| crystal | space group | system | functional | remark | energy relative to the Pnma structure [meV/atom] |
|---|---|---|---|---|---|
| CSe2 | Pna2_1 | - | HSE | doubtful: it includes the strain energy of another functional's geometry | 0.15 |
| HgO | P6_3mc | - | r2SCAN-L | doubtful: it includes the strain energy of another functional's geometry | 116.5 |
| cotunnite-type SnCl2 | - | starting from the P21/c structure | SevenNet-l3i5 (machine-learned potential) | doubtful: it includes the strain energy of another functional's geometry | 0.08 |
| Ti2NaO4 | Imm2 | - | SevenNet-l3i5 (machine-learned potential) | - | 61.92 |
| PdZrSi | P-62m | - | HSE | doubtful: it includes the strain energy of another functional's geometry | 56.66 |